YAg4In [F-43m], -0.5% biaxial strain in the (001) plane by vdW-DF (remark: doubtful) -> density of states within about 0.2 eV of the Fermi level 0.075 states/eV per atom